## clean (111) facet of Cu, reaction CH3O3S* + H2O → MeSO3H + OH* at a full inhibitor layer of methanesulfonic acid (bound by MeSO3H → CH3SO3* + ½ H2; 5.4 per nm²), in-plane cell area 1.48 nm²
r²SCAN+rVV10 results
remark: this method missed its lab check on layers' densities and losses; includes a rearrangement of the surface; other bonds change too
activation barrier (from the adsorbed state): 0.77 eV

## baddeleyite (ZrO2), interstitial Zr (Zr_i), charge +3, spin 1/2, about C1 symmetry, nucleus: Zr with 7 O at 2.01 to 2.26 Å, 2.96 Å from the atom with the most spin
DD-PBE0 on HSE06 geometries results
remark: hardly checked against measurements for such a metal; the orbital term is left out, and may be large; the isotropic part lacks core polarization
axial ⁹¹Zr hyperfine coupling b (A∥ = a + 2b): -1.22 MHz

## bare α-Al2O3(0001), reacted Ta(NMe2)5 (split into C8H24N4Ta (on Al and O) and C2H6N (on Al)), coverage 0.73 per nm²
r²SCAN on r²SCAN+rVV10 geometries results
remark: other products may be lower
shift of the vacuum level by the adsorbate (relative to the adsorbate-free surface): -0.99 eV

## AlN (space group P63mc), threading screw (c-type) dislocation, Burgers vector [0001], line along [0001], lowest core structure found, dipole array with cores 19 Å apart
dielectric-dependent r²SCAN hybrid on r²SCAN geometries results
remark: the same calculation in HSE06 missed its lab check
highest filled level above the bulk valence band (with a bulk gap of 6.64 eV): 0.98 eV
lowest empty level above the bulk valence band (with a bulk gap of 6.64 eV): 5.44 eV

## random zinc-blende GaAs0.5P0.5 alloy
r2SCAN meta-GGA results
mean Bader charge of Ga: 0.85 e
mean Bader charge of P: -0.91 e
mean Bader charge of As: -0.78 e

## Co (isolated adatom) on HfO2 (monoclinic, bare (-111) face), prior to any reaction with the substrate
rev-vdW-DF2 results
remark: the same calculation in r2SCAN+rVV10 missed its lab check; rests on an intact structure that is metastable against reacting with the surface
binding energy against the free atom (positive if bound): 1.78 eV

## alpha-quartz SiO2, vanadium incorporated on the Si sublattice, charge -1, spin 1, about C2 symmetry, nucleus: Si with 4 O at 1.61 to 1.62 Å, 4.39 Å from the atom with the most spin, mean of 2 alike
r²SCAN on HSE06 geometries results
net spin on the atom (in its Voronoi cell): 0.000 electrons

## CH3CH(CH3)NC(CH3)NC(CH2)CH3 adsorbate on the aluminum-terminated (001) face of θ-CuAl2
rev-vdW-DF2 results
remark: this method missed its lab check
formation energy (against CH4(g), NH3(g) and H2(g)): 5.50 eV

## CH2CHCHCH2* → CH2CHCHCH* + H* on Ru(0001)
harmonic transition-state theory on optB88-vdW//rev-vdW-DF2 results
remark: the same calculation in rev-vdW-DF2 missed its lab check on barriers
log10 of the forward rate constant in s⁻¹ (200 °C): 9.9
log10 of the forward rate constant in s⁻¹ (300 °C): 10.5
log10 of the forward rate constant in s⁻¹ (400 °C): 10.9
log10 of the backward rate constant in s⁻¹ (300 °C, per site at unit coverages): 7.3
log10 of the reaction probability per collision from the gas (300 °C): 0.0

## reaction Si2* → 2 Si* on Si-terminated Mo3Si(110)
rev-vdW-DF2 results
Si-Si distance in the transition state (breaking bond): 3.65 Å
magnitude of the transition state's imaginary frequency (rigid slab): 112 cm-1
net Bader charge on the adsorbate in the transition state: -0.24 e
zero-point correction to the forward barrier: -0.01 eV

## gaseous CHFCl2, name: dichlorofluoromethane
CCSD(T)//ωB97X-D3(BJ) results
remark: not checked against measurements; not a one-electron transition, so may not be a spectrum's first strong band
anion vertical detachment energy (the anion is in loosely held pieces): 4.14 eV

## unimolecular decomposition of the isolated, weakly bound CHF2CF2CHF2⁻ complex to CHF2CF2CF2⁻ and atomic H, parent molecule: 1,1,2,2,3,3-hexafluoropropane
ωB97M-V//ωB97X-D3(BJ) results
remark: not checked against measurements; the ion is at best metastable
dissociation energy at 0 K: 2.32 eV